Calculations on CoFe₇ [I4/mmm] with HSE06 yield a density of states N(E) averaged over approximately E_F ± 0.2 eV of 0.391 states/eV per atom, a spin polarisation near the Fermi level of -50.17 % and a maximum local spin moment of 2.956 μB.